First-principles data

| compound | space group | system | functional | remark | result |
|---|---|---|---|---|---|
| Cu<sub>6</sub>Fe<sub>2</sub>SnS<sub>8</sub> (copper iron tin sulfide) | P-4m2, tetragonal | (100) slab, terminated by Cu<sub>2</sub>S<sub>2</sub> over CuFe<sub>2</sub>S<sub>2</sub> | r2SCAN | - | work function 5.78 eV |
| beta-GaS | - | hydrogen in an interstitial position | r²SCAN+rVV10 with HSE06 band edges | - | transition level above valence band (+1/-1) 1.17 eV; transition level below conduction band (+1/-1) 1.23 eV |
| Zn<sub>2</sub>Sn<sub>2</sub>As<sub>3</sub>P | C2, monoclinic | tin-site aluminum | r²SCAN+rVV10 with HSE06 band edges | - | transition level above valence band (0/-1) 0.02 eV; transition level below conduction band (0/-1) 0.95 eV |
| BaGe<sub>2</sub>O<sub>5</sub> | Cmce, orthorhombic | germanium-site cobalt, Wyckoff position 8f (0, 0.17, 0.82), at the chemical potential limit most favorable to the defect | r²SCAN with HSE06 band edges | - | formation energy with Fermi level at valence band top (charge +1) -0.25 eV; formation energy with Fermi level at valence band top (charge 0) 0.87 eV; formation energy with Fermi level at valence band top (charge -1) 2.91 eV; formation energy with Fermi level at valence band top (charge -2) 6.72 eV |
| C4H16I4N2O2Pb | P21/c | (010) surface, ending in H over HI | r²SCAN+rVV10 | - | outer atoms move out from slab middle (H) -1.00 Å |
| Bi<sub>6</sub>Cr<sub>2</sub>O<sub>15</sub> (bismuth chromium oxide) | Ccc2, orthorhombic | (100) slab, terminated by a half layer of O over O | r2SCAN | - | surface energy 0.62 J/m² |
| Ca<sub>2</sub>SnO<sub>4</sub> (calcium tin oxide) | Pbam, orthorhombic | self-trapped hole (STH) | r2SCAN | - | trapping energy 0.57 eV; level above valence band 1.58 eV; distortion energy 1.01 eV; hopping barrier 0.22 eV |
| ZrCuSiAs | P4/nmm, tetragonal | dilute silicon-site boron | r2SCAN | - | heat of solution at saturation 2.09 eV; change of volume -7.4 Å³ per solute atom |
| EuTc2O8 | P-3m1 | - | r²SCAN+rVV10 | - | calculated band gap 0.00 eV |
| MgCN<sub>2</sub> | R-3m, rhombohedral | magnesium-site scandium | DD-RSH-CAM | further charges may be stable | transition level above valence band (+1/-1) 4.96 eV; transition level below conduction band (+1/-1) 1.78 eV; transition level above valence band (-1/-2) 5.49 eV; transition level below conduction band (-1/-2) 1.24 eV; transition level above valence band (-2/-3) 6.32 eV; transition level below conduction band (-2/-3) 0.41 eV |
| alpha-Al<sub>2</sub>O<sub>3</sub> | R-3c, rhombohedral | oxygen monovacancy paired with aluminum-site gallium | PBE0 | - | metastable transition level above valence band (+2/+1) 3.64 eV; metastable transition level above valence band (+1/0) 3.58 eV |
| GeS2 | P42/nmc | Yb on Ge's site, in the growth that favours it most | r²SCAN+rVV10 with HSE06 band edges | further charges may be stable | formation energy with Fermi level at valence band top (charge 0) 2.46 eV; formation energy with Fermi level at valence band top (charge -1) 3.18 eV; formation energy with Fermi level at valence band top (charge -2) 5.42 eV |